Task: estimate the DFT (r2SCAN) result for CoPd₅Pb₂Bi₂Se₄ (C2, No. 5).
Answer: max. atomic moment 1.71 Bohr magnetons, magnetisation μ0M 0.06 T, unsigned degree of spin polarisation at EF 14 % and energetic preference for ferromagnetism over the lowest-lying alternative ordering 4.8 meV per magnetic atom

Q: What does DFT (r2SCAN) give for ZrTi₂Mn₃ (R3m, No. 160)?
A: The max. atomic moment is 3.02 Bohr magnetons, the magnetisation μ0M is 0.53 T and the unsigned degree of spin polarisation at EF is 56 %.

Task: estimate the DFT (r2SCAN) result for Mn₂CuSbN (P4/mmm, No. 123).
Answer: max. atomic moment 3.51 Bohr magnetons, magnetisation μ0M 0.00 T, unsigned degree of spin polarisation at EF 0.00 % and energetic preference for ferromagnetism over the lowest-lying alternative ordering -239 meV per magnetic atom

Task: estimate the DFT (r2SCAN) result for Fe₃Rh₄Sn (Im3̄m, No. 229).
Answer: max. atomic moment 3.43 Bohr magnetons, magnetisation μ0M 0.00 T, unsigned degree of spin polarisation at EF 0.00 % and energetic preference for ferromagnetism over the lowest-lying alternative ordering -9 meV per magnetic atom